First-principles data

reaction Ru(PhEt)(chd)* → Ru(chd)* + PhEt* on Ru(10-11), PhEt: ethylbenzene, chd: 1,3-cyclohexadiene / r²SCAN+rVV10//rev-vdW-DF2 (remark: this method puts whole depositions too far uphill) / Δ_rE for separately adsorbed species -3.48 eV
the reaction SiH2Br* → SiH2* + Br* on Mo(321) / rev-vdW-DF2 (remark: not checked against measurements) / Δ_rE for separately adsorbed species -1.41 eV
a-SiO2 (4.1 OH/nm²), reaction [C4H10O3P]* + Ru(tmm)(CO)3 → [C4H10O3P]Ru(tmm)(CO)2* + CO (Ru(tmm)(CO)3 = tricarbonyl(trimethylenemethane)ruthenium) at a full inhibitor layer of butylphosphonic acid (bound by BuPO3H2 + OH* → PC4H10O3* + H2O; 3.4 per nm²), less one molecule per cell,, 1.45 nm² cell / r²SCAN+rVV10 (remark: not checked against measurements; one patch of a glass that a learned potential made; the slab has a lower form) / adsorbed-product state energy with respect to the isolated reactants 0.61 eV / reaction energy between isolated reactants and isolated products 0.84 eV
otherwise H-covered diamond(111), reaction CH3* → CH2* + H* (decomposition of an adsorbed fragment; the group's H moves to a surface C atom that is two bonds from its site) at two neighbouring top atoms (C-CH3 and bare C), 0.88 nm² cell / HSE06-D3(BJ)//r²SCAN+rVV10 with a CCSD(T) cluster correction (remark: not checked against measurements) / reaction energy -0.04 eV
amorphous Si3N4 with 4.3 NH2 and 4.3 NH per nm², reaction [C6H5S]* + HfCl4 → Cl* + [C6H5S]HfCl3 at a full inhibitor layer of benzenethiol (bound by PhSH + NH2* → C6H5S* + NH3; 3.4 per nm²), less one molecule per cell,, 1.16 nm² cell / ωB97M-V//r²SCAN+rVV10 (remark: not checked against measurements; its edge-sharing tetrahedra may be unusually reactive; one patch of a glass that a learned potential made; the slab has a lower form) / adsorbed-product state energy with respect to the isolated reactants -0.98 eV / reaction energy between isolated reactants and isolated products 0.66 eV
elementary step CCO* + * → C2* + O* on Co(0001) / RPBE//rev-vdW-DF2 (remark: not checked against measurements) / Δ_rE for separately adsorbed species 0.59 eV
a-HfO2 (6.7 OH/nm²), reaction Ta(NMe2)5 → Ta(NMe2)4* + NMe2* (with one of the surface's OH pulled off it and onto the Ta, so that the unit has no bond to the surface; Ta(NMe2)5 = pentakis(dimethylamido)tantalum), 1.19 nm² cell / HSE06-D3(BJ)//r²SCAN+rVV10 (remark: not checked against measurements; a product has no bond to the surface, and might desorb; one patch of a glass that a learned potential made) / adsorbed-product state energy with respect to the isolated reactants -1.27 eV
TiN(111), with a full layer of NH in the places of the next N, reaction N-H* + Hf(NMe2)4 → N-Hf(NMe2)3* + HNMe2 (Hf(NMe2)4 = tetrakis(dimethylamido)hafnium), 0.93 nm² cell / r²SCAN+rVV10 (remark: not checked against measurements; includes a surface proton's move; the gaseous product is hardly bound there) / adsorbed-product state energy with respect to the isolated reactants -0.29 eV
SiHBr3* → SiBr3* + H* on the Si-terminated C54-TiSi2(111) surface / RPBE//rev-vdW-DF2 (remark: not checked against measurements) / Δ_rE for separately adsorbed species -0.46 eV
CCHCHCCC(ads) → CCHCHC(ads) + C2(ads) on mixed-terminated (Al/Ir) IrAl(110) / RPBE//rev-vdW-DF2 (remark: not checked against measurements) / Δ_rE for separately adsorbed species 0.26 eV
hydrogen-terminated Si(001)-2×1 surface, reaction H* + H* → H2(g) (recombinative desorption) at facing atoms of two dimer rows (Si-H and Ge-H), 2.36 nm² cell / HSE06-D3(BJ)//r²SCAN+rVV10 (remark: not checked against measurements; the path was followed in a higher electronic state) / ΔE_rxn (adsorbed products, before desorption) 2.02 eV / desorption energy E_des (gaseous product) 0.07 eV